Calculated properties

At the DFT-PBE level, ordered W0.5Mo0.5OS (space group P-6m2) (6 GPa) shows a N(E) within ~0.2 eV of EF of 0.111 states/eV per atom.

According to DFT-PBEsol, ordered Sc3Ga0.5Al0.5C (space group P4/mmm) (remark: doubtful) has a N(E) within ~0.2 eV of EF of 0.193 states/eV per atom.